compound; space group; system; method; result
P1 Pd2; Fm-3m; using the Cu2P cell parameters; hybrid DFT (HSE06); "N(E) within ~0.2 eV of EF 0.452 states/eV per atom; average band velocity magnitude at EF 8.460 10⁵ m/s"
MoCo2B2; I4/mmm; on the lattice of NbCo2B2; r²SCAN+rVV10; computed electronic band gap 0.00 eV